First-principles data

We ran PBEsol+DMFT on Cr2SSe2 (R-3m, #166) and found that its maximum dynamically screened moment of a d shell in the paramagnetic state is 3.183 μB and its max. instantaneous d moment is 3.400 μB.

When the vanadium tin platinum selenide VSn2PtSe8 (P3m1, #156) (uniaxially strained by +1.6% along [0001]) is calculated with PBEsol+DMFT, the maximum dynamically screened moment of a d shell in the paramagnetic state is 1.598 μB, the max. instantaneous d moment is 2.227 μB and the effective mass enhancement is 2.664.

When intermetallic NbAu4 (R-3m, #166) is calculated with PBEsol+DMFT, the maximum dynamically screened moment of a d shell in the paramagnetic state is 0.145 μB, the max. instantaneous d moment is 1.762 μB and the effective mass enhancement is 1.074.

We ran PBEsol+DMFT on the cadmium iron mercury telluride Cd2FeHgTe4 (Pmm2, #25) (uniaxially strained by +0.75% along [010]) and found that its maximum dynamically screened moment of a d shell in the paramagnetic state is 3.866 μB and its max. instantaneous d moment is 3.891 μB.

We ran PBEsol+DMFT on intermetallic Fe4Ga (I4/m, #87) and found that its maximum dynamically screened moment of a d shell in the paramagnetic state is 1.441 μB, its max. instantaneous d moment is 2.202 μB and its effective mass enhancement is 3.504.

We ran PBEsol+DMFT on the lanthanum titanium phosphide LaTiP2 (R-3m, #166) and found that its maximum dynamically screened moment of a d shell in the paramagnetic state is 0.179 μB, its max. instantaneous d moment is 1.553 μB and its effective mass enhancement is 1.156.

When the scandium chromium aluminum oxide ScCr2AlO6 (R3, #146) (uniaxially strained by +1.6% along [0001]) is calculated with PBEsol+DMFT, the maximum dynamically screened moment of a d shell in the paramagnetic state is 2.915 μB and the max. instantaneous d moment is 3.059 μB.

When the vanadium silicide V2Si (I4/mcm, #140) (lattice fixed to that of Ta2Si) is calculated with PBEsol+DMFT, the maximum dynamically screened moment of a d shell in the paramagnetic state is 0.547 μB, the max. instantaneous d moment is 2.089 μB and the effective mass enhancement is 1.580.

We ran PBEsol+DMFT on BiCrBr6 (C2) and found that its maximum dynamically screened moment of a d shell in the paramagnetic state is 3.136 μB and its max. instantaneous d moment is 3.305 μB.

When the hafnium titanium molybdenum nitride HfTi2Mo2N5 (R3m, #160) is calculated with PBEsol+DMFT, the maximum dynamically screened moment of a d shell in the paramagnetic state is 0.174 μB, the max. instantaneous d moment is 1.680 μB and the effective mass enhancement is 1.171.

We ran PBEsol+DMFT on the manganese nickel nitride Mn7NiN2 (P4/mmm, #123) and found that its maximum dynamically screened moment of a d shell in the paramagnetic state is 2.958 μB and its max. instantaneous d moment is 3.263 μB.

We ran PBEsol+DMFT on intermetallic MnNi6Ga (P4/mmm, #123) (uniaxially strained by -2.4% along [001]) and found that its maximum dynamically screened moment of a d shell in the paramagnetic state is 3.250 μB and its max. instantaneous d moment is 3.483 μB.

We ran PBEsol+DMFT on BC2V6 (R-3, #148) ((0001) biaxial strain, ε = -1%) and found that its maximum dynamically screened moment of a d shell in the paramagnetic state is 0.142 μB, its max. instantaneous d moment is 1.769 μB and its effective mass enhancement is 1.180.

When intermetallic VMnCoPt (Pmmm, #47) is calculated with PBEsol+DMFT, the maximum dynamically screened moment of a d shell in the paramagnetic state is 1.543 μB, the max. instantaneous d moment is 2.481 μB and the effective mass enhancement is 2.724.

We ran PBEsol+DMFT on Fe3Pb2 (R-3m) (on the lattice of Fe3Sn2) and found that its maximum dynamically screened moment of a d shell in the paramagnetic state is 1.584 μB, its max. instantaneous d moment is 2.215 μB and its effective mass enhancement is 3.945.

When intermetallic RuMn (P4/mmm, #123) is calculated with PBEsol+DMFT, the maximum dynamically screened moment of a d shell in the paramagnetic state is 1.401 μB, the max. instantaneous d moment is 2.473 μB and the effective mass enhancement is 2.550.

When intermetallic MoCo (Pm-3m, #221) is calculated with PBEsol+DMFT (remark: not the ground state), the maximum dynamically screened moment of a d shell in the paramagnetic state is 1.012 μB, the max. instantaneous d moment is 1.830 μB and the effective mass enhancement is 2.385.

When MnPtNi2 (P4/mmm) (at 2.5 GPa) is calculated with PBEsol+DMFT, the maximum dynamically screened moment of a d shell in the paramagnetic state is 3.644 μB and the max. instantaneous d moment is 3.792 μB.

When intermetallic Pt4NiCd (P4/mmm, #123) is calculated with PBEsol+DMFT, the maximum dynamically screened moment of a d shell in the paramagnetic state is 0.392 μB, the max. instantaneous d moment is 1.068 μB and the effective mass enhancement is 1.360.

When eriochalcite (H4CuO2Cl2) (pressurized to 7.5 GPa) is calculated with PBEsol+DMFT, the maximum dynamically screened moment of a d shell in the paramagnetic state is 0.903 μB and the max. instantaneous d moment is 0.956 μB.

We ran PBEsol+DMFT on the copper gallium manganese selenide Cu2GaMnSe4 (Aem2, #39) (remark: not the ground state) and found that its maximum dynamically screened moment of a d shell in the paramagnetic state is 4.288 μB and its max. instantaneous d moment is 4.353 μB.

When the vanadium nickel selenide VNi3Se4 (P-42m, #111) ((001) biaxial strain, ε = +2%) is calculated with PBEsol+DMFT, the maximum dynamically screened moment of a d shell in the paramagnetic state is 0.252 μB, the max. instantaneous d moment is 1.890 μB and the effective mass enhancement is 1.617.

We ran PBEsol+DMFT on intermetallic Ta15Ru (Pm-3m, #221) and found that its maximum dynamically screened moment of a d shell in the paramagnetic state is 0.082 μB, its max. instantaneous d moment is 1.524 μB and its effective mass enhancement is 1.005.

When intermetallic ZrHf4Co (P4/mmm, #123) (uniaxially strained by +2.4% along [001]) is calculated with PBEsol+DMFT, the maximum dynamically screened moment of a d shell in the paramagnetic state is 0.459 μB, the max. instantaneous d moment is 1.480 μB and the effective mass enhancement is 1.238.

When SnFeBiSrO6 (R3, #146) is calculated with PBEsol+DMFT (remark: not the ground state), the maximum dynamically screened moment of a d shell in the paramagnetic state is 4.709 μB and the max. instantaneous d moment is 4.736 μB.

We ran PBEsol+DMFT on Ru (Im-3m, #229) and found that its maximum dynamically screened moment of a d shell in the paramagnetic state is 0.379 μB, its max. instantaneous d moment is 1.648 μB and its effective mass enhancement is 1.462.

When Ni3HgAlGa (Pmmm) is calculated with PBEsol+DMFT, the maximum dynamically screened moment of a d shell in the paramagnetic state is 0.061 μB, the max. instantaneous d moment is 0.949 μB and the effective mass enhancement is 1.236.

When Hf2ZrNbS8 (P3m1) is calculated with PBEsol+DMFT, the maximum dynamically screened moment of a d shell in the paramagnetic state is 0.262 μB, the max. instantaneous d moment is 1.690 μB and the effective mass enhancement is 1.191.

We ran PBEsol+DMFT on intermetallic Pt3Co5Pd2 (P3m1, #156) and found that its maximum dynamically screened moment of a d shell in the paramagnetic state is 1.814 μB and its max. instantaneous d moment is 1.976 μB.

We ran PBEsol+DMFT on Fe3Pt4Ga (Pmmm) and found that its maximum dynamically screened moment of a d shell in the paramagnetic state is 2.601 μB and its max. instantaneous d moment is 2.810 μB.

We ran PBEsol+DMFT on intermetallic Fe5PtCoNi3 (P4mm, #99) and found that its maximum dynamically screened moment of a d shell in the paramagnetic state is 2.279 μB and its max. instantaneous d moment is 2.616 μB.

When CuZn3Hg2Mg2S8 (Pm, #6) (lattice fixed to that of Mg2Hg2Zn3CdS8) is calculated with PBEsol+DMFT, the maximum dynamically screened moment of a d shell in the paramagnetic state is 0.071 μB, the max. instantaneous d moment is 0.418 μB and the effective mass enhancement is 1.026.